First-principles data

Formula, Symmetry, Theory, Compression modulus [GPa]
Ba2Sr6AlV3O16, P-1, r2SCAN+U, 122